Simulation summary

SnTi2 [Cmcm], (001) facet, 11.1 Å thick film
functional: r²SCAN+D3(BJ)
work function Φ: 4.21 eV

HfN4TaZr2 [P3m1], V(Zr)[0] center (site 2 of 2), periodic cell with 32 atoms
functional: r²SCAN
DOS near EF (about ±0.4 eV): 0.321 states/eV per atom

HfSe8Sn2Zr [P3m1], Sb(Se) center (site 7 of 8), 1 of 32 replaced
functional: r²SCAN+D3(BJ)
remark: doubtful: the moment doesn't fit the electron count, so bands are partly filled on this k-mesh
net spin magnetization integrated over the cell: 0.750 μ_B
largest on-site spin moment: 0.237 μ_B

barium nickel trioxide (BaNiO3) [P6_3mc], (11-20) facet, 11.2 Å thick film
functional: PBEsol
average distance from each atom to its closest neighbor: 2.015 Å
slab thickness between the outermost nuclei: 10.54 Å
smallest interatomic separation: 1.816 Å

barium ferroniobate (Ba2FeNbO6) [P4/mmm], Hf(Nb) center, 1 of 4 replaced
functional: r²SCAN
remark: not the ground state; doubtful
net spin magnetization integrated over the cell: 19 μ_B

Cu4GeSi7Sr4 [Cm]
functional: PBEsol
average distance from Si to its 3 nearest neighbors: 2.414 Å
average distance from Ge to its 3 nearest neighbors: 2.459 Å

HfMgN2 [I4_1/amd]
functional: HSE06
calculated maximum gap around the Fermi energy: 1.802 eV
calculated ε(lowest unoccupied) − ε(highest occupied): 1.802 eV

ordered Ta0.375Nb0.625P [Amm2], Ta(Nb)[0] center (site 2 of 4), relative to the pure elements, supercell of 32 atoms
functional: r²SCAN
energy of formation: 0.16 eV